Simulation summary

Formula; Symmetry; Theory; Formation enthalpy [eV/atom]; measured
C2 Sn1 Ta4; #63; r2SCAN; -0.33; -
Ba1 La3 Se4; #166; r2SCAN+rVV10; -2.29; -
As2 Ba1 In2; #194; r2SCAN+rVV10; -0.80; -
As1 Pd1 Sb1; #198; r2SCAN+rVV10; -0.35; -
Ir7Pt; R-3m; r2SCAN+rVV10; 0.02; -
Mg1 S2 Zn1; #115; HSE06; -1.26; -
As2 Rb2 Si1; #72; HSE06; -0.51; -
Na1 P2 Sn2; #166; r2SCAN+rVV10; -0.30; -
As1 La5 S4; #139; r2SCAN; -2.32; -
Mn2 W3; #123; r2SCAN; 0.24; -
Ca2AgIn; Fm-3m; r2SCAN; -0.42; -
O3 Sr1; #41; r2SCAN+rVV10; -1.57; -
Au12 Sn6 Tl1; #148; r2SCAN+rVV10; -0.06; -
ScPt2Si; Cmcm; r2SCAN; -1.21; -
Cr1 K1 O7 V2; #13; r2SCAN+U; -2.39; -
Hg2 La1; #191; r2SCAN; -0.58; -
α-S; #70; HSE06+D3; 0.00; S (monoclinic, P21/c): formation enthalpy 0.297 kJ/mol (298 K, relative to rhombic sulfur)
Mn5Co3; Cmmm; r2SCAN; -0.16; -
N6 Sr5 Ti2; #15; r2SCAN+rVV10; -1.32; -
delafossite CuGaO₂; #166; r2SCAN+rVV10; -1.55; -
Pt1 S1 Se1; #156; r2SCAN; -0.44; -
stannite Ag₂CdGeSe₄; #121; r2SCAN; -0.37; -
calcite-type FeBO₃; -; r2SCAN+rVV10; -2.16; -
Si7 Sn1 Zr8; #2; r2SCAN; -0.89; -